Calculated properties

clean In$_2$O$_3$(111) (bixbyite, space group Ia-3), C atom (in C3H9Si; bonded to 3 H and Si; C-Si 1.88 Å) of the adsorbed product of the step SiMe3(NMe2) → SiMe3* + NMe2*, adsorption density 0.56 nm⁻² / r2SCAN on r2SCAN+rVV10 geometries (remark: the product may have lower forms) / Bader charge of C (ground state) -0.76 e / Bader charge of C (with the core hole, counting its charge) -1.39 e / adsorbate's gain of Bader electrons with the core hole (which overstates the charge transfer) 0.10
β-Ga2O3 (C2/m) with Si on 8.33% of the Ga sites (3.2×10²¹ cm⁻³), periodic array of neutral dopants, site beside 4 O, at the undoped r2SCAN lattice, no spin-orbit coupling / HSE06 on r2SCAN geometries (remark: not checked against measurements) / Fermi level above the conduction band edge (undoped host with as many electrons in jellium) 2.039 eV
Si, Au$_{Si}$ defect, BTE-RTA, T = 300 K, q = +1, n$_{def}$ = 1e20 cm⁻³, carrier-phonon scattering not included / PBEsol (partly with r2SCAN force constants) + T-matrix and Boltzmann transport (remark: the same calculation in r2SCAN missed its lab check on dopants that give free carriers; rough, as its electronic state depends on the k-points; the force constants are rough; sensitive to a small gap between the defect's levels) / phonon frequency (below which 50% of the heat is carried) 4.3 THz / phonon mean free path (below which 50% of the heat is carried) 25 nm
the aqueous cleavage of the B-F bond of [BF3-F]⁻ by OH⁻, 3 further explicit waters, etchant at 1 mol/L, direct path with no adduct / r2SCAN-D4/SMD//B3LYP-D4 (remark: this method missed its lab check; continuum solvation is poor at so high a charge) / Gibbs energy barrier at 25 °C (largest rise from the reactants or any minimum reached first) 182.4 kJ/mol / log10 of the Eyring rate per bond in s⁻¹ (25 °C, 1 mol/L of etchant) -19.2
amorphous SiO$_2$ surface with an OH density of 4.1 nm⁻², reaction O-H* + GaMe3 → O-GaMe2* + CH4 (GaMe3 = trimethylgallium), surface cell area 1.45 nm² / HSE06-D3(BJ)//r2SCAN+rVV10 (remark: r2SCAN+rVV10 missed its lab check on barriers; one patch of a glass that a learned potential made; the slab has a lower form) / activation barrier (from the adsorbed state) 0.36 eV / transition-state energy (relative to the separated reactants) -0.37 eV
amorphous In-Ga-Zn-O (In:Ga:Zn = 2:1:3), Zn atom (bonded to 4 O; to 3 O without the defect; 2.99 Å from the defect) at an O vacancy holding one H (charge +1; as H on metal; the missing O was bonded to 2 In, 1 Ga and 1 Zn; nearest metals In at 2.1 Å, In at 2.3 Å, Ga at 2.3 Å, Zn at 3.0 Å and Zn at 3.4 Å) / r2SCAN meta-GGA (remark: such values missed their lab check; a learned potential made the glass) / quadrupole coupling C_Q of ⁶⁷Zn -28.8 MHz / field-gradient asymmetry η 0.74
lone Al atom on a substrate-free pristine 1H-NbS$_2$ single layer / RPBE on rev-vdW-DF2 geometries (remark: the same calculation in r2SCAN+rVV10 missed its lab check) / binding energy (at its deepest site, against the free atom, positive if bound) 3.29 eV / energy relative to the free atom (at the transition state for passing through) -0.54 eV
Pca2₁ HfO$_2$ with Zr on 75% of cation sites, the dopants filling neighbouring cation planes one after another along a, stress-free Zr$_{24}$Hf$_8$O$_{64}$ supercell, uniform ferroelectric switching through the tetragonal phase / r2SCAN+rVV10 / mean travel of the anions relative to the cations 0.576 Å / effective charge of an anion over its travel -1.96 e
CH$_3$CH$_2$CH$_2$CH adsorption on Ru/Si-terminated CsCl-type RuSi(110) / rev-vdW-DF2 / shortest bond from adsorbate C to surface Si 1.86 Å / shortest bond from adsorbate C to surface Ru 2.18 Å / shortest bond from adsorbate H to surface Ru 1.85 Å / C-H bond length within the adsorbate 1.19 Å / longest C-C bond length within the adsorbate 1.54 Å
monoclinic HfO$_2$, H$_{i}$–H$_{i}$ complex, charge +1, spin 1/2, about C1 symmetry, nucleus: Hf with 7 O at 2.03 to 2.28 Å, 3.55 Å from the atom with the most spin / DD-PBE0 on HSE06 geometries (remark: this charge is never the stable one) / net spin on the atom (in its Voronoi cell) 0.012 electrons
a-In-Ga-O (cation ratio In:Ga = 1:1), O atom (bonded to 2 In and 2 Ga; 3.14 Å from the defect) at interstitial H (charge +1; as a hydroxyl; nearest metals Ga at 2.5 Å, Ga at 2.6 Å, In at 2.7 Å, In at 3.0 Å and In at 3.0 Å) / HSE06 on r2SCAN geometries (remark: such values missed their lab check; a learned potential made the glass) / quadrupole coupling C_Q of ¹⁷O 2.54 MHz
amorphous In-Ga-Zn oxide (In:Ga:Zn = 4:2:3), Ga atom (bonded to 5 O at 1.84 to 2.08 Å), defect-free, quenched sample 1 / LAK on r2SCAN geometries (remark: such values missed their lab check; a learned potential made the glass; the sign means little, as η is near 1) / quadrupole coupling C_Q of ⁷¹Ga -18.9 MHz